Calculated properties

[HSE06] HfZrO4 (space group Pc), vacancy of Zr, polar orthorhombic phase, Hf and Zr in alternate (001) planes, charge -3, spin 1/2, about C1 symmetry, nucleus: Zr with 7 O at 2.03 to 2.28 Å, 3.2 Å from the atom with the most spin (remark: this charge is never the stable one; the isotropic part lacks core polarization): anisotropic component (A∥ − A_iso)/2 of the ⁹¹Zr hyperfine tensor = -0.15 MHz
[r²SCAN with HSE06 band edges] YAG (Y3Al5O12), tungsten-on-aluminum substitution, at the 16a Wyckoff position with 6 O nearest neighbours, average distance 1.92 Å (remark: spin-orbit coupling matters here, and is left out; less sure for a partly filled d or f shell; the host's gap may be too narrow): (+2/+1) defect level above the top of the valence band = 3.43 eV, (+2/+1) defect level below the bottom of the conduction band = 2.82 eV, (+1/0) defect level above the top of the valence band = 4.35 eV, (+1/0) defect level below the bottom of the conduction band = 1.91 eV
[r²SCAN on HSE06 geometries] beta-Si3N4, pair made of a germanium-on-silicon substitution and an oxygen interstitial, charge -1, spin 1/2, about C1 symmetry, nucleus: Si with 4 N at 1.72 to 1.75 Å, 2.98 Å from the atom with the most spin (remark: this charge is never the stable one): ∫(ρ↑ − ρ↓) dV over the atom's Voronoi cell = 0.000 electrons
[HSE06 on r²SCAN+rVV10 geometries] lutetium and niobium co-doped HfO2, monoclinic P21/c polymorph, 12.5% and 12.5% of cation sites respectively, zero stress, one Hf24Lu4Nb4O64 special quasirandom structure (SQS) (remark: not checked against measurements): relative energy with respect to the ferroelectric Pca2_1 phase = -53.7 meV per formula unit
[r2SCAN] molybdenite (MoS2) (space group P6_3/mmc, no. 194), pair made of a carbon-on-sulfur substitution and a fluorine-on-sulfur substitution, 2H polytype, at the measured lattice, charge -1, atom: F with 3 Mo at 2.23 to 2.79 Å, 1 C at 2.51 Å and 2 S at 2.87 Å, part of the defect: ground-state q_Bader(F) = -0.73 e
[RPBE at r²SCAN's lattice] alpha-Al2O3, pair made of a gallium-on-aluminum substitution and a hydrogen interstitial, charge -1, C3 symmetry, local vibrational mode: the 2nd highest of 2, a bend or wag of H across its bonds to Ga and Al, 2-fold degenerate: vibrational frequency in the harmonic approximation = 1256 1/cm
[PBE0-D3(BJ)//ωB97X-D3(BJ)] gas-phase dissociative attachment (e + PO(OH) → OH⁻ + PO) (remark: not checked against measurements): thermochemical threshold Eth(0 K) = 3.07 eV
[PBEsol] wurtzite AlN with Zn on 16.7% of the cation sites and Hf on 16.7% of the cation sites, (0001) film at +3% biaxial strain, one quasi-random Al32Zn8Hf8N48 cell, single domain (remark: not checked against measurements): e33 piezoelectric coefficient = 3.23 C/m2, e31 piezoelectric coefficient = -0.53 C/m2, e15 piezoelectric coefficient = -0.13 C/m2, effective piezoelectric stress coefficient e31,f of a clamped film = -2.66 C/m2
[harmonic transition-state theory on optB88-vdW//rev-vdW-DF2] the reaction CH3NH2* → CH3NH* + H* on Si/Ti-terminated C54-TiSi2(131) (axes a < b < c) (remark: the same calculation in rev-vdW-DF2 missed its lab check on barriers): log10 of the forward rate constant in s⁻¹ at 200 °C = 4.3, log10 of the forward rate constant in s⁻¹ at 300 °C = 5.8, log10 of the forward rate constant in s⁻¹ at 400 °C = 6.8, lg(k_rev/s⁻¹) at 300 °C, site-normalised, unit coverages = 6.3, log10 of the probability of reaction per surface impingement from the gas at 300 °C = 0.0
[LAK on r²SCAN geometries] Ge (Fd-3m) with Bi on 3.12% of the Ge sites (1.4×10²¹ cm⁻³), periodic array of neutral dopants, at the undoped r2SCAN lattice, no spin-orbit coupling, conduction band edge taken at L (remark: not checked against measurements): free electrons per dopant = 1
[a mean-field microkinetic model on RPBE//rev-vdW-DF2 (worse than guessing on published processes)] thermal ALD of PtSi on Si-terminated PtSi(011) (b < a < c setting) using Pt(CH3)2(CO)2 followed by SiH2Cl2, doses: 10 Pa for 2 s then 100 Pa for 10 s, with 5 s purges (remark: this model missed its lab check; growth from the precursor alone may be false; the model has no sink for the precursor's carbon, so any that stays limits growth; saturation is unsure, as dense layers rebuild the surface; unlimited, CVD-like growth from an endless supply of gas, off the film's composition, with solid C favoured; not yet steady): net Pt growth per cycle at 400 °C = 0.71 atoms/nm², net Si growth per cycle at 400 °C = 0.00 atoms/nm²
[DD-PBE0 on HSE06 geometries] wurtzite ZnO (space group P63mc), As on Zn's site, charge +2, spin 1/2, about C3v symmetry, nucleus: Zn with 4 O at 1.96 to 1.99 Å, 5.63 Å from the atom with the most spin, mean of 3 alike (remark: this charge is never the stable one; the sign means little, as η is near 1): CQ(⁶⁷Zn) = -4.29 MHz
[HSE06] gallium zinc oxide (amorphous, 1 Ga per 2 Zn), O vacancy (charge +1; the missing O was bonded to 2 Ga and 2 Zn; nearest metals Zn at 1.7 Å, Ga at 1.8 Å, Ga at 2.2 Å, Zn at 2.9 Å and Ga at 3.6 Å) (remark: not checked against measurements; a learned potential made the glass): energy relative to the average of the two neighboring charge states (positive if this form is never stable) = 0.85 eV
[LAK on r²SCAN geometries] indium gallium oxide (amorphous, 2 In per 1 Ga), In atom (bonded to 5 O; 3.12 Å from the defect) at an O vacancy holding one H (charge +1; as H on metal; the missing O was bonded to 2 In and 1 Ga; nearest metals In at 2.0 Å, In at 2.1 Å, Ga at 2.8 Å, In at 3.1 Å and Ga at 3.2 Å) (remark: such values missed their lab check, which had only other elements; a learned potential made the glass; includes a lasting rearrangement of the glass): quadrupole coupling constant C_Q of ¹¹⁵In = 140 MHz
[r²SCAN + T-matrix and Boltzmann transport] w-AlN, cobalt-on-aluminum substitution, charge q = 0, 2S = 4, n_def = 1×10²⁰ cm⁻³, direction-averaged (remark: this method missed its lab check; leaves out scattering by the defect's spin or reorientation): lattice contribution to thermal conductivity at 300 K including boundary scattering with Lb = 20 nm = 29.8 W/(m·K), lattice contribution to thermal conductivity at 300 K including boundary scattering with Lb = 100 nm = 62.6 W/(m·K), lattice contribution to thermal conductivity at 300 K including boundary scattering with Lb = 1000 nm = 106 W/(m·K)
[ωB97M-V//ωB97X-D3(BJ)] gaseous BH(OiPr), name: hydrido(isopropoxo)boron (remark: not checked against measurements): VIE = 7.58 eV, adiabatic ionisation energy = 5.86 eV, adiabatic electron affinity (AEA) = 0.16 eV, anion VDE = 0.47 eV